HfTaC2 (space group R-3m) by r2SCAN → mass density 13.58 g/cm³, E_compound − E_competing phases -13 meV per atom, cohesive energy 8.32 eV atom⁻¹, Fermi-level density of states 0.27 per eV per atom; vs experimental value: Ta0.5Hf0.5C (alloy, rock salt, Fm-3m): density 13.6 g/cm³ (X-ray diffraction)
Fe4CoAl2 (space group R-3m) by r2SCAN → mass density 6.66 g/cm³, E_compound − E_competing phases 54 meV per atom, cohesive energy 4.58 eV atom⁻¹, Fermi-level density of states 0.53 per eV per atom
DyZnAl (space group P63/mmc) by r2SCAN → mass density 6.90 g/cm³, E_compound − E_competing phases 13 meV per atom, Fermi-level density of states 0.61 per eV per atom
BaRuB (space group P4/nmm) by vdW-DF3-opt2 → mass density 5.42 g/cm³, E_compound − E_competing phases 7 meV per atom, Fermi-level density of states 0.78 per eV per atom
Ba3Ti3O6(BO3)2 (space group P-62m) by r2SCAN → mass density 4.99 g/cm³, E_compound − E_competing phases 14 meV per atom, cohesive energy 6.55 eV atom⁻¹
LiNiSnO4 (space group Imma) by r2SCAN+U → mass density 5.36 g/cm³, E_compound − E_competing phases 40 meV per atom
Ta3SiC (space group Pnma) by r2SCAN → mass density 13.58 g/cm³, E_compound − E_competing phases 72 meV per atom, cohesive energy 7.85 eV atom⁻¹, Fermi-level density of states 0.33 per eV per atom
Li3CaCuN2 (space group Imma) by r2SCAN → mass density 2.84 g/cm³, E_compound − E_competing phases 28 meV per atom, cohesive energy 3.44 eV atom⁻¹
Mn3Os5 (space group Cmmm) by r2SCAN → mass density 17.04 g/cm³, E_compound − E_competing phases 100 meV per atom, cohesive energy 6.27 eV atom⁻¹, Fermi-level density of states 0.76 per eV per atom
C36 TiCo2 by r2SCAN → mass density 7.37 g/cm³, E_compound − E_competing phases 50 meV per atom, cohesive energy 4.93 eV atom⁻¹, Fermi-level density of states 0.93 per eV per atom
Y6Ir5 (space group Immm) by r2SCAN → mass density 10.48 g/cm³, E_compound − E_competing phases 11 meV per atom, cohesive energy 6.34 eV atom⁻¹, Fermi-level density of states 0.42 per eV per atom
HfTi2N4 (space group Cmcm) by r2SCAN+rVV10 → mass density 7.67 g/cm³, E_compound − E_competing phases 19 meV per atom, cohesive energy 6.92 eV atom⁻¹, Fermi-level density of states 0.06 per eV per atom